formula  symmetry  method  result
AuIn3O6  P-1  DFT-r2SCAN  gold 5d occupation number per atom 8.8; occupied Au 5d band center relative to the valence band maximum -3.75 eV; indium 5s occupation number per atom 0.6; occupied In 5s band center relative to the valence band maximum -4.89 eV; indium 5p occupation number per atom 0.7; occupied In 5p band center relative to the valence band maximum -3.23 eV
AsCrO₅Zn  Pnma, No. 62  r2SCAN+U  zinc 3d occupation number per atom 9.9; occupied Zn 3d band center relative to the valence band maximum -5.45 eV; chromium 3d occupation number per atom 4.0; occupied Cr 3d band center relative to the valence band maximum -2.59 eV; arsenic 4s occupation number per atom 0.5; occupied As 4s band center relative to the valence band maximum -10.57 eV
C₁₃H₉NO₃  P1̄, No. 2  r2SCAN+rVV10  nitrogen 2p occupation number per atom 3.2; occupied N 2p band center relative to the valence band maximum -5.84 eV
GeLiOsV  F4̄3m, No. 216  DFT-r2SCAN  vanadium 3d occupation number per atom 3.9; occupied V 3d band center relative to the valence band maximum -1.84 eV; osmium 5d occupation number per atom 7.2; occupied Os 5d band center relative to the valence band maximum -2.86 eV; germanium 4s occupation number per atom 1.3; occupied Ge 4s band center relative to the valence band maximum -9.72 eV
CaBe2Ge2-type CeIr₂Si₂  -  DFT-r2SCAN  silicon 3p occupation number per atom 2.7; normalized first moment of the occupied Si 3p projected density of states about E_F -4.09 eV
B₈V₃W₃  Pmm2, No. 25  DFT-r2SCAN  vanadium 3d occupation number per atom 3.9; normalized first moment of the occupied V 3d projected density of states about E_F -3.08 eV; tungsten 5d occupation number per atom 4.9; normalized first moment of the occupied W 5d projected density of states about E_F -4.34 eV; boron 2p occupation number per atom 2.6; normalized first moment of the occupied B 2p projected density of states about E_F -6.06 eV
Pt₄Sn₅  P6₃/mmc, No. 194  DFT-r2SCAN  platinum 5d occupation number per atom 9.0; normalized first moment of the occupied Pt 5d projected density of states about E_F -3.83 eV; tin 5s occupation number per atom 1.5; normalized first moment of the occupied Sn 5s projected density of states about E_F -7.64 eV; tin 5p occupation number per atom 2.5; normalized first moment of the occupied Sn 5p projected density of states about E_F -3.91 eV
Ca₃PdSb₃  C2/m, No. 12  r2SCAN+rVV10  palladium 4d occupation number per atom 9.5; normalized first moment of the occupied Pd 4d projected density of states about E_F -3.20 eV; antimony 5s occupation number per atom 1.7; normalized first moment of the occupied Sb 5s projected density of states about E_F -9.60 eV; antimony 5p occupation number per atom 4.3; normalized first moment of the occupied Sb 5p projected density of states about E_F -2.76 eV